We ran PBE on Ga6PAs2Sb3 in Pm (-0.75% uniaxial strain along [001]) and found that its longest As–neighbour distance in the first coordination sphere is 2.537 Å and its ⟨ε⊥⟩ is 0.168 %.
We ran r2SCAN on MgVAsO6 in Cm (+1.5% uniaxial strain along [001]) and found that its longest As–neighbour distance in the first coordination sphere is 1.864 Å and its ⟨ε⊥⟩ is -0.514 %.